- calcium yttrium oxide (CaY2O4) (Fd-3m): HSE06 hybrid DFT isotropic aggregate VP 6.678 km/s, aggregate shear-wave velocity VS 3.495 km/s, Debye temperature from elastic constants 464.5 K